Computed values

At the BEEF-vdW on rev-vdW-DF2 geometries level, an ordered monolayer of the alcohol C18H38O (R-OH → RO* + H*, R = octadecyl, H* on a surface anion) on ZrO2(001) (monoclinic, clean surface) (remark: this kind of calculation missed its lab check) shows a surface coverage giving the lowest energy per molecule, out of 2.48 and 3.73 of 2.48 molecules/nm². According to r²SCAN+rVV10 on rev-vdW-DF2 geometries, an ordered monolayer of the amine C6H7N (R-NH2 → RNH2*, R = phenyl) on clean Re(0001) single-crystal surface (remark: this kind of calculation missed its lab check; at one density or more, not every molecule is bonded to the surface; at one density or more, a ring has leant over, and binds through its carbons) has a surface density that minimises the energy per adsorbed molecule (3.81, 4.36 and 5.08 compared) of 3.81 molecules/nm². According to optB88-vdW on rev-vdW-DF2 geometries, an ordered monolayer of the carboxylic acid C5H10O2 (R-COOH → RCOO* + H*, R = butyl, H* on a surface anion) on unpassivated (110) face of rutile-structured GeO2 (remark: this kind of calculation missed its lab check; sensitive to the slab's thickness; at one density or more, protons moved, so the layer isn't quite the equation's product) has a surface density that minimises the energy per adsorbed molecule (2.8, 3.74 and 4.2 compared) of 2.80 molecules/nm². According to rev-vdW-DF2, an ordered monolayer of the thiol C2H6S (R-SH → RS* + ½ H2, R = ethyl) on clean Pt(111) single-crystal surface (remark: this kind of calculation missed its lab check) has a surface density that minimises the energy per adsorbed molecule (3.75, 4.28 and 5 compared) of 3.75 molecules/nm². At the optB88-vdW on rev-vdW-DF2 geometries level, an ordered monolayer of the phosphonic acid C6H7O3P (R-PO(OH)2 → RPO3* + H2, R = phenyl) on clean Al(111) single-crystal surface (remark: this kind of calculation missed its lab check; at one density or more, the molecules pull a cation off the surface, and may etch it) shows a surface density that minimises the energy per adsorbed molecule (3.63, 4.15 and 4.84 compared) of 4.84 molecules/nm². According to rev-vdW-DF2, an ordered monolayer of the alcohol C10H5F17O (R-OH → RO* + ½ H2, R = 1H,1H,2H,2H-perfluorodecyl) on clean Au(111) single-crystal surface (remark: this kind of calculation missed its lab check; without the herringbone reconstruction) has a surface density that minimises the energy per adsorbed molecule (2.29, 2.75 and 3.43 compared) of 2.75 molecules/nm². At the BEEF-vdW on rev-vdW-DF2 geometries level, an ordered monolayer of the alkyne C12H5F17 (R-C≡CH → RCC* + ½ H2, R = 1H,1H,2H,2H-perfluorodecyl) on clean Ag(111) single-crystal surface (remark: this kind of calculation missed its lab check) shows a surface density that minimises the energy per adsorbed molecule (2.32, 2.78 and 3.47 compared) of 3.47 molecules/nm². According to r²SCAN+rVV10 on rev-vdW-DF2 geometries, an ordered monolayer of the carboxylic acid C3H6O2 (R-COOH → RCOO* + H*, R = ethyl, H* on a surface anion) on unpassivated (110) face of rutile-structured TiO2 (remark: this kind of calculation missed its lab check; sensitive to the slab's thickness; at one density or more, not every molecule is bonded to the surface; at one density or more, protons moved, so the layer isn't quite the equation's product) has a surface density that minimises the energy per adsorbed molecule (2.61, 3.49 and 5.23 compared) of 2.61 molecules/nm². At the r²SCAN+rVV10 on rev-vdW-DF2 geometries level, an ordered monolayer of the sulfonic acid C6H6O3S (R-SO3H → RSO3* + ½ H2, R = phenyl) on clean Cu(100) single-crystal surface (remark: this kind of calculation missed its lab check) shows a surface density that minimises the energy per adsorbed molecule (3.94, 4.51 and 5.26 compared) of 3.94 molecules/nm².